Simulation summary

| formula | space group | case | method | number of surviving Ga vacancies | number of surviving N vacancies | residual misplaced atom count (interstitial, shifted or anti-site) | like-atom replacement count | final PKA distance d_final from its starting site [Å] |
|---|---|---|---|---|---|---|---|---|
| GaN (gallium nitride) | P63mc, #186 | N PKA, wurtzite lattice, 4 Ga nearest neighbours, simulation cell of 192 atoms at 0 K, initial velocity at roughly 3° to [10-10] and 59° to the direction towards a bonded neighbour, along a line passing 0.5 Å from the Ga atom 3.7 Å in front, a single 20.6 eV recoil event | r2SCAN molecular dynamics | 0.00 | 1 | 2 | 0.00 | 4.4 |